First-principles data

| Formula | Theory | Remark | log10 of the forward rate coefficient in s⁻¹ per surface site at 200 °C, for unit coverages of the reactants | log10 of the forward rate coefficient in s⁻¹ per surface site at 300 °C, for unit coverages of the reactants | log10 of the forward rate coefficient in s⁻¹ per surface site at 400 °C, for unit coverages of the reactants | log10 of the backward rate constant in site⁻¹ s⁻¹ at 300 °C and unit coverages |
|---|---|---|---|---|---|---|
| reaction Rh(CH2CHCHCH2)(Cp)* + O* → Rh(CH2CHCHCH)(Cp)* + OH* on Rh(100) | harmonic transition-state theory on rev-vdW-DF2 | this method missed its lab check on barriers; an adsorbate's ring lies on the surface, and has nearly left its metal | 1.1 | 3.0 | 4.3 | 0.4 |